Simulation summary

Task: estimate the PBEsol result for the (001) surface of ferruccite (NaBF4) (space group Cmcm) (3.4 Å film).
Answer: ionization energy 9.04 eV

Q: What does PBE give for the (11-20) face of InGaAsSb (space group R3m, No. 160) (4.4 Å thick)?
A: The ionization energy is 4.97 eV.

Q: What does PBE give for the (11-20) surface of BiSb (space group R3m) (6.7 Å film)?
A: The ionization energy is 4.50 eV.

Q: What does PBEsol give for the (11-20) face of Al<sub>2</sub>AsSb (space group P3m1, No. 156) (4.2 Å thick)?
A: The ionization energy is 5.48 eV.

Task: estimate the PBE result for the (0 0 1) face of rocksalt scandium nitride (9.0 Å thick).
Answer: ionization energy 3.52 eV

Q: What does revPBE+D3(BJ) give for the (100) surface of MgCu2O3 (space group Pmmn) (8.1 Å film)?
A: The ionization energy is 4.41 eV.

Q: What does PBEsol give for the (1 0 0) face of orthorhombic lanthanum scandate (space group Pnma, No. 62) (8.7 Å thick)?
A: The ionization energy is 5.70 eV.

Task: estimate the PBE+D3(BJ) result for a sheet of CdCl2.
Answer: ionization energy 7.99 eV